Task: estimate the RPBE result for a Bi substitutional on Te in a sheet of Hf1 Se1 Te1 (1 in 12).
Answer: work function 4.57 eV

Task: estimate the PW91 result for monoclinic Ge1 Ni2 Si1(010) in P2_1/m (6.8 Å film).
Answer: work function 4.65 eV

Task: estimate the PBEsol result for rhombohedral Fe1 Ni1 Si4(11-20) in R-3m (7.6 Å film) (remark: doubtful).
Answer: work function 4.88 eV

Task: estimate the rev-vdW-DF2 result for a two-dimensional crystal of monoclinic Mo1 Re1 S4 in Cc (2 layers).
Answer: work function 4.60 eV

Q: What does PBEsol give for hexagonal Re1 Si1 Ti1(10-10) in P-62m (7.8 Å film)?
A: The work function is 4.60 eV.

Q: What does r2SCAN give for orthorhombic Nb1 Si6 Ta2(001) in C222 (6.6 Å film)?
A: The work function is 4.20 eV.

Task: estimate the PBE result for the (100) surface of LaIr2Si2 in I4/mmm (8.3 Å film).
Answer: work function 4.04 eV

Q: What does AM05 give for the (100) surface of PtPdSi2 in Pmn21 (3.5 Å film)?
A: The work function is 4.83 eV.

Q: What does optB86b-vdW give for a (111) film of Au3Cu (about 9 Å thick, with Mg for the outermost Au)?
A: The work function is 4.22 eV.

Q: What does WC give for a (100)-oriented film of indium bismuthide (InBi) (about 12 Å thick)?
A: The work function is 3.89 eV.

When MoN (phase not stated) is measured, the work function is 5.33 eV (capacitor top electrode material).
Task: estimate the vdW-DF-cx result for a (11-20) slab of hexagonal molybdenum mononitride (MoN) in P6_3/mmc (4.3 Å film).
Answer: work function 4.03 eV

Task: estimate the LDA result for monoclinic Ni3 Sn4(110) in C2/m (3.9 Å film).
Answer: work function 4.59 eV

Q: What does PBEsol give for monoclinic Mo1 Si2 Ti1(100) in P2_1/m (9.7 Å film)?
A: The work function is 4.01 eV.

Task: estimate the PBE result for hexagonal Hf1 Zr1(11-20) in P-6m2 (6.4 Å film).
Answer: work function 3.13 eV

Q: What does optB88-vdW give for a two-dimensional crystal of monoclinic Hf1 Se4 W1 in Cm (1 layer)?
A: The work function is 5.78 eV.

Q: What does LDA give for the (100) surface of Ca3GaAl2Sb in Imm2 (10.8 Å film)?
A: The work function is 3.65 eV.

Task: estimate the r2SCAN result for orthorhombic Ir1 Ni1 Si2(010) in Pmc2_1 (17.9 Å film).
Answer: work function 4.72 eV

Task: estimate the PBE result for orthorhombic Hf1 Si4 Zr1(100) in Pmma (3.7 Å film).
Answer: work function 4.24 eV

Task: estimate the PBE result for a (001) film of CrB (about 7 Å thick, with V for the outermost Cr).
Answer: work function 4.22 eV

Q: What does LDA give for a two-dimensional crystal of monoclinic Se4 Sn1 Zr1 in P2/m (2 layers)?
A: The work function is 6.10 eV.

Q: What does PBEsol give for alpha-tin(111) (15.1 Å film, hydrogen-capped)?
A: The work function is 4.50 eV.

Q: What does PBE give for β-manganese monoboride(001) (8.2 Å film)?
A: The work function is 4.81 eV.

Q: What does PBE give for a (110)-oriented film of Al1 Pt1 (about 13 Å thick, with Mn for the outermost Al)?
A: The work function is 4.73 eV.

Task: estimate the LDA result for orthorhombic C3 Ti2 V1(001) in Immm (4.5 Å film).
Answer: work function 3.73 eV